Simulation summary

YHf2Fe9 (R-3m); r²SCAN; Fermi-level DOS including spin-orbit effects: 0.44 per eV per atom; cohesion energy calculated with SO coupling: 4.93 eV/atom
La<sub>2</sub>MgAu<sub>3</sub>Zn<sub>4</sub> (P-4m2, #115); r²SCAN; incompressibility: 83 GPa
Hg<sub>2</sub>InBr (Cmcm, #63); r2SCAN+rVV10; electronic density of states at the Fermi level N(E<sub>F</sub>): 0.11 per eV per atom
SrPtBi (P-6m2, #187); r2SCAN+rVV10; optical reflectivity R at 450 nm: 45 %; optical reflectivity R at 550 nm: 37 %; optical reflectivity R at 633 nm: 32 %; optical reflectivity R at 650 nm: 32 %